* WMn₂Ga (P4/mmm, no. 123): GGA-PBEsol enthalpy of formation -0.1 eV atom⁻¹
* Ti₅Pd₆Al (Immm, no. 71): r²SCAN enthalpy of formation -0.6 eV atom⁻¹
* CuAgGeS₃ (P1, no. 1): GGA-PBEsol enthalpy of formation -0.3 eV atom⁻¹
* CaRu2S4O2 (C2): GGA-PBEsol enthalpy of formation -0.8 eV atom⁻¹
* InGa₃TeSe₃ (Cm, no. 8): rVV10 enthalpy of formation -0.4 eV atom⁻¹
* Ca₂CdSb₂ (Pnma, no. 62): HSE (remark: doubtful: it includes the strain energy of another functional's geometry) enthalpy of formation -0.9 eV atom⁻¹
* TiTaO4 (P2/c): GGA-PBEsol enthalpy of formation -2.9 eV atom⁻¹
* Ca₂Sc₂Sb₂P (I4/mmm, no. 139): HSE (remark: doubtful: it includes the strain energy of another functional's geometry) enthalpy of formation -1.2 eV atom⁻¹
* Zn₃Ga₂Sn₃N₈ (P4̄, no. 81): r2SCAN+SOC enthalpy of formation -0.2 eV atom⁻¹
* Mg3Se2S (Pm): HSE enthalpy of formation -1.5 eV atom⁻¹
* Hf2ZrTiSe8 (C2/m): r2SCAN+D3(BJ) enthalpy of formation -1.5 eV atom⁻¹
* Ti₄Ru₅Ge (P4/mmm, no. 123): SevenNet-l3i5 (machine-learned potential) enthalpy of formation -0.7 eV atom⁻¹
* Ba₂NiB₂O₆ (C2/m, no. 12): r²SCAN enthalpy of formation -2.7 eV atom⁻¹
* MgLa₃Al₂ (P3̄m1, no. 164): GGA-PBEsol enthalpy of formation -0.3 eV atom⁻¹
* ordered Y₄Ge₂.₅Sn₀.₅ (I4̄, no. 82): DFT-LDA enthalpy of formation -0.9 eV atom⁻¹
* TaNb2Mo3 (P4/mmm): GGA-PBEsol enthalpy of formation -0.2 eV atom⁻¹
* LaCo2Ga5 (Immm): r²SCAN enthalpy of formation -0.4 eV atom⁻¹
* Zr₃Cr₂N₅ (C2/m, no. 12): r²SCAN enthalpy of formation -1.4 eV atom⁻¹
* ZrSnSe₄ (C2/m, no. 12): TM (remark: doubtful: it includes the strain energy of another functional's geometry) enthalpy of formation -0.9 eV atom⁻¹
* MnAsS₄ (C2/m, no. 12): rVV10 enthalpy of formation -0.4 eV atom⁻¹
* CrTiZrN₃ (I4mm, no. 107): HSE (remark: doubtful: it includes the strain energy of another functional's geometry) enthalpy of formation -1.4 eV atom⁻¹
* ordered Si₀.₅Ge₀.₅O₂ (C2, no. 5): r²SCAN enthalpy of formation -2.4 eV atom⁻¹
* Rh₃Cu (R3̄m, no. 166): MACE-MPA-0 (machine-learned potential) enthalpy of formation 0.0 eV atom⁻¹
* Zn₂Mg₂S₃Se (Pmm2, no. 25): PET-OMat-S (machine-learned potential) enthalpy of formation -1.1 eV atom⁻¹
* Sn₂SiTe₂SeS (Cm, no. 8): RPA@r2SCAN enthalpy of formation -0.3 eV atom⁻¹
* LiBa₂AlS₄ (P2₁/m, no. 11): optB88-vdW (remark: doubtful: it includes the strain energy of another functional's geometry) enthalpy of formation -2.0 eV atom⁻¹
* BaIr (P63/mmc): HSE (remark: doubtful: it includes the strain energy of another functional's geometry) enthalpy of formation -0.2 eV atom⁻¹
* Ag2CdSiSSe3 (Cm): MS0 (remark: doubtful: it includes the strain energy of another functional's geometry) enthalpy of formation -0.4 eV atom⁻¹
* Ba6GaSb2 (P-62m): GGA-PBEsol enthalpy of formation -0.7 eV atom⁻¹
* TiSn₃S₇Se (Pm, no. 6): DFT-LDA (remark: doubtful: it includes the strain energy of another functional's geometry) enthalpy of formation -0.7 eV atom⁻¹
* Ni3Pd3C2 (C2): BEEF-vdW (remark: doubtful: it includes the strain energy of another functional's geometry) enthalpy of formation 0.2 eV atom⁻¹
* V₃Nb₂Cr₂ (C2/m, no. 12): MACE-MPA-0 (machine-learned potential) enthalpy of formation 0.0 eV atom⁻¹